Computed values

| Compound | Symmetry | System | Functional | Remark | Result |
|---|---|---|---|---|---|
| α-Al₂O₃ | - | Cl dopant on an O site, charge +1, no free-carrier scattering, averaged over directions | HSE06 (partly with r2SCAN force constants) + T-matrix and Boltzmann transport | the same calculation in r2SCAN missed its lab check on dopants that give free carriers; the defect's scattering is probably a little low | lattice thermal conductivity at 300 K for a defect concentration of 1 × 10¹⁷ cm⁻³ 37.3 W/(m K); κ_ph (T = 300 K, n_def = 1 × 10¹⁸ cm⁻³) 37.3 W/(m K); κ_ph (T = 300 K, n_def = 1 × 10¹⁹ cm⁻³) 36.7 W/(m K); phononic thermal conductivity at 300 K with 1 × 10²⁰ defects per cubic centimeter 32.2 W/(m K); κ_L at 300 K with 1 × 10²¹ defects/cm³ 20.3 W/(m K) |
| the gas-phase dissociation CF3CH=CHF⁻ → CF3 + CHF=CH⁻ | - | parent molecule: (E)-1,3,3,3-tetrafluoropropene | ωB97M-V//ωB97X-D3(BJ) | not checked against measurements; the ion is at best metastable | D(0 K) 2.90 eV |
| face-centered cubic Rh | - | diffusion of the In(Rh)-V(Rh) complex, path: the lowest for long-range travel | r2SCAN meta-GGA | - | activation barrier for hopping 1.98 eV |
| gas-phase reaction Mo(NEtMe)4 → Mo(NEtMe)3 + NEtMe | - | - | a collision-limit estimate on ωB97M(2)//PBE0-D3(BJ) | not checked against measurements | log10(k∞,max/s⁻¹) at 200 °C -11.3; log10(k∞,max/s⁻¹) at 300 °C -5.5; log10(k∞,max/s⁻¹) at 400 °C -1.4 |
| Mo(110) (clean surface) | - | reaction [C4H7O]* + Mo(CO)6 → [C4H7O]Mo(CO)5* + CO at a full inhibitor layer of butanal (bound by butanal → C4H7O* + ½ H2; 5.9 per nm²), less one molecule per cell,, 1.54 nm² cell, gas at 10 Pa | transition-state theory on r2SCAN+rVV10 | not checked against measurements; a higher saddle may lie on the way; an unconfirmed saddle; the separated products may be too high; with estimated vibrations | log10 of the site-normalised net rate (s⁻¹) at 150 °C, parallel reactions not considered -30.6; log10 of the site-normalised net rate (s⁻¹) at 250 °C, parallel reactions not considered -25.4; log10 of the site-normalised net rate (s⁻¹) at 350 °C, parallel reactions not considered -21.9 |
| a-HfO₂ with OH coverage of 6.7 nm⁻² | - | Mo atom (bonded to 2 O and 2 Cl, and to 2 O of the surface) of intact adsorbed MoO2Cl2, coverage 0.84 per nm² | PBEsol ΔSCF on r2SCAN+rVV10 geometries | its lab check passed, but had no case like this; one small patch, and a learned potential made the glass; its calibration, in a metal, may not carry over; less sure, as electrons probably drifted into a level that the hole pulls down; functionals disagree widely; less sure for a transition metal in a compound | Mo 3d5/2 core ionization energy (relative to the vacuum level of the surface with no adsorbate, calibrated using one experimental peak) 236.78 eV |
| BaSi | Cmcm | r2SCAN structure, axes c < a < b | r2SCAN meta-GGA | - | ρ₀λ product along a (constant mean free path approximation) 102 ×10⁻¹⁶ Ω m²; b-axis ρ₀λ figure of merit in the constant-mean-free-path approximation 147 ×10⁻¹⁶ Ω m²; ρ₀λ product along c (constant mean free path approximation) 41.0 ×10⁻¹⁶ Ω m²; resistivity scaling figure of merit ρλ (constant-λ approximation, from orientation-averaged σ) 73.1 ×10⁻¹⁶ Ω m² |
| β-Si₃N₄(0001) substrate with reactive-site densities of 6.0 NH₂/nm² and 6.0 NH/nm² | - | reaction N-WF5* + NH3 → N-WF4(NH2)* + HF (co-reactant's ligand exchange; following N-H* + WF6 → N-WF5* + HF; the grafted W is bonded to one N of the surface; one surface proton has also moved), 1.50 nm² cell | ωB97M-V//r2SCAN+rVV10 | not checked against measurements | precursor-state adsorption energy before reaction (negative = bound) -0.49 eV; reaction energy after desorption of the gaseous product, relative to the separated reactants 0.63 eV; energy change from the separated reactants to the separated products, at the energetically preferred site found 0.53 eV; energy of reaction from isolated reactants to adsorbed products, before any product desorbs 0.11 eV; desorption energy of the gaseous product 0.51 eV |
| gas-phase dissociative electron attachment e⁻ + Zr(NMe2)2(OH) → Zr(NMe2)(OH) + NMe2⁻ | - | - | B2GP-PLYP-D3(BJ)//ωB97X-D3(BJ) | not checked against measurements; a ground state's spin is unsure | thermochemical threshold at 0 K 3.63 eV |
| reaction WO₂Cl₂* + SiH₃* → WO₂Cl* + SiH₃Cl* on the Si-terminated tetragonal WSi₂(112) surface | - | - | harmonic transition-state theory on optB88-vdW//rev-vdW-DF2 | the same calculation in rev-vdW-DF2 missed its lab check on barriers | log10 k_fwd (s⁻¹ per site, unit coverages) at 200 °C -0.3; log10 k_fwd (s⁻¹ per site, unit coverages) at 300 °C 1.8; log10 k_fwd (s⁻¹ per site, unit coverages) at 400 °C 3.4; 300 °C reverse rate constant per site at unit coverages, log10(k/s⁻¹) 5.5 |
| isolated Cu adatom on one Co layer pseudomorphic with Ru(0001) | - | - | transition-state theory on r2SCAN+rVV10 with PBEsol's prefactor | not checked against measurements; a lower site may have been missed; the added element's arrangement is assumed; the prefactor is assumed, and may be tenfold off | adatom-surface atom exchange rate per path at 25 °C 4200 s⁻¹; adatom-surface atom exchange rate per path at 100 °C 240000 s⁻¹; adatom-surface atom exchange rate per path at 250 °C 2.4e+07 s⁻¹; adatom-surface atom exchange rate per path at 400 °C 3.1e+08 s⁻¹ |
| w-AlN | - | In dopant on an Al site, charge 0, atom: Al with 4 N at 1.89 to 1.92 Å, 5.0 Å from the defect | HSE06 ΔSCF on r2SCAN geometries | such values missed their lab check, which had only other elements | ΔE_B(Al 2p) relative to the perfect crystal 0.09 eV |